[r²SCAN+D3(BJ)-ATM] Zr2NbAu in P4/mmm, neutral Nb vacancy, 32-atom cell, from the pure elements: formation enthalpy = 1.76 eV
[HISS] WNi2 in P6/mmm, (10-10) surface, 10.5 Å film: computed band-gap energy = 0.00 eV
[DFT-r2SCAN] FeCo₂Ni₄(112̄0) in R3m, 4.9 Å slab: D(E) averaged from about 0.2 eV below to about 0.2 eV above E_F = 0.932 states/eV per atom, spin polarization near E_F = -63.40 %, maximum local spin moment = 3.277 Bohr magnetons
[SevenNet-l3i5 (machine-learned potential)] RuNi₂Cu(112̄0) in P6̄m2, 7.7 Å slab: surface energy = 2.05 J m-2
[DFT-r2SCAN] MoNi₂Al(110) in P4/mmm, 3.8 Å slab: surface energy = 2.13 J m-2
[MACE-MPA-0 (machine-learned potential)] KPdH in Cmcm: formation energy = -0.25 eV per atom
[AM05] PtAu₃ in Pmmm, neutral antisite platinum on the gold sublattice (next to 8 Au and 4 Pt), 32-atom simulation cell: D(E) averaged from about 0.4 eV below to about 0.4 eV above E_F = 0.479 states/eV per atom
[DFT-HSE06] MnFe₄PtNi₄ in P4mm (remark: doubtful: it includes the strain energy of another functional's geometry): formation energy = -0.16 eV per atom
[DFT (LDA)] Ni3Sn2 in R-3m, (10-11) surface, 17.6 Å film: D(E) averaged from about 0.2 eV below to about 0.2 eV above E_F = 0.684 states/eV per atom
[DFT-PBEsol] CsTlTeSe₂(010) in C2/m, 10.7 Å slab: computed min. direct gap = 0.733 eV
[r²SCAN+rVV10] ScNi₂Si in P6₃/mmc, neutral vacancy on the nickel sublattice, 32-atom host supercell, chemical potentials taken from the elemental phases: formation enthalpy = 1.52 eV
[DFT-PBEsol] MgNi5P2 in Immm, (010) surface, 9.6 Å film: surface energy = 1.91 J m-2